According to DFT (LDA), FeSi-type ruthenium monosilicide has a ν_VRH of 0.298, a longitudinal wave speed cL in a polycrystal of 6.763 km/s, an aggregate shear-wave velocity VS of 3.627 km/s and a θD from the mean sound velocity of 516.1 K.

At the MACE-MPA-0 (machine-learned potential) level, AuCuSb (space group P4/nmm) (remark: doubtful: it relaxed to a cell whose proportions differ from the given one's by over 8%) shows a cell volume per atom of 19.1 Å³ per atom.

At the PET-MAD-S 1.6 (machine-learned potential) level, monoclinic PbSi2N4 (space group Pm, no. 6) (remark: without LO-TO splitting) shows a top zone-centre optical mode of 1011 1/cm.

At the DFT-PBE level, cubic titanium orthosilicate (TiSiO4) (space group F-43m, no. 216) shows a density ρ of 1.859 g/cc, a nearest-neighbor distance averaged over all atoms of 1.660 Å, a lattice constant a of 7.937 Å and an average nearest-neighbor distance at the 4-coordinate Ti site of 1.806 Å.

According to LDA (VWN)+SOC, rhombohedral tantalum disulfide (TaS2) (space group R-3m, no. 166) has a mean density of states in a window of roughly ±0.2 eV centred on EF of 0.500 states/eV per atom and an average vF of 5.216 10⁵ m/s.

At the PET-OMat-S (machine-learned potential) level, tetragonal KLiMoN2 (space group P-4m2, no. 115) shows a cell volume per atom of 16.0 Å³ per atom.

According to DFT-PBEsol, Li2P3 (space group C2/m) has a calculated smallest valence-to-conduction band gap at the same k-point of 0.792 eV.

At the MACE-MPA-0 (machine-learned potential) level, orthorhombic Mn2Fe2PdNi3 (space group Pmmm, no. 47) shows a formation energy of -0.04 eV per atom.

According to HSE03, a 2D slab of chromium antimony trisulfide (CrSbS3) has a magnetic moment of 0.60 μB/atom.

According to r2SCAN+rVV10, Cd2SnO4 (space group Fd-3m) (remark: doubtful: it includes the strain energy of another functional's geometry) has a formation energy of -1.50 eV per atom.

According to DFT (r2SCAN), monoclinic HfWO5 (space group Pm, no. 6) (sheared by +3.6% between the [010] and [001] axes) has a hole effective mass (harmonic mean over directions) of 2.215 m₀, a total energy per atom referenced to zero strain of 2.271 meV atom⁻¹ and a shear stress component of 1.740 GPa.

According to PET-OMat-S (machine-learned potential), a 2D slab of boron nitride (BN) (in-plane εxx = εyy = -1%) (remark: without LO-TO splitting) has a top zone-centre optical mode of 1393 1/cm.